Calculated properties

Ba2MgB2S6 (R-3m, no. 166) by r2SCAN → ΔH_f -1.43 eV per atom
SrZnGa2 (Pnma) by r2SCAN → ΔH_f -0.44 eV per atom
thorium protactinium selenide Th3PaSe4 (I4/mmm, no. 139) by r2SCAN+rVV10 → ΔH_f -1.63 eV per atom
NiPtCuAl intermetallic (F-43m, no. 216) by r2SCAN → ΔH_f -0.55 eV per atom
Cm(SO4)(OH) (P21/c) by r2SCAN → ΔH_f -2.20 eV per atom
La4Pd12Ag (Im-3m) by r2SCAN → ΔH_f -0.76 eV per atom
C16H14INO (P21, no. 4) by r2SCAN+rVV10 → ΔH_f 0.01 eV per atom
K3As2Br6Cl3 (P-3m1, no. 164) by r2SCAN+rVV10 → ΔH_f -1.26 eV per atom
La3CoAg2 intermetallic (Cmmm, no. 65) by r2SCAN → ΔH_f -0.14 eV per atom
Dy2Ni2In intermetallic (Cmmm, no. 65) by r2SCAN → ΔH_f -0.57 eV per atom
sodium lithium cerium bromide NaLiCeBr6 (P-31c, no. 163) by r2SCAN+rVV10 → ΔH_f -1.76 eV per atom
C10H6N12O8 (P21/c, no. 14) by r2SCAN+rVV10 → ΔH_f 0.05 eV per atom
magnesium tin chloride Mg2SnCl6 (P-31m, no. 162) by r2SCAN+rVV10 → ΔH_f -1.86 eV per atom
vanadium chromium germanide VCrGe (Pnma, no. 62) by r2SCAN → ΔH_f -0.17 eV per atom
La10Tc2Br15 (P-1) by r2SCAN+rVV10 → ΔH_f -1.76 eV per atom
Ag2Zn3 intermetallic (C2/m, no. 12) by r2SCAN → ΔH_f -0.02 eV per atom
Ag2In6Sn (C2/m) by r2SCAN → ΔH_f 0.03 eV per atom
ZrTi5Ir6 intermetallic (Immm, no. 71) by r2SCAN → ΔH_f -0.95 eV per atom
Cs3Pb2I3Br4 (Immm, no. 71) by r2SCAN+rVV10 → ΔH_f -1.41 eV per atom
Hf2Pd2Au intermetallic (Cmcm, no. 63) by r2SCAN → ΔH_f -0.72 eV per atom
Zr5TiGa3 intermetallic (P63/mcm, no. 193) by r2SCAN → ΔH_f -0.48 eV per atom
Pr2ErIn3Te6 (C2/m) by r2SCAN+rVV10 → ΔH_f -1.14 eV per atom
palladium platinum copper antimonide PdPtCuSb (F-43m, no. 216) by r2SCAN → ΔH_f -0.23 eV per atom
Na4Sc3VO8 (R-3m) by r2SCAN+U → ΔH_f -2.97 eV per atom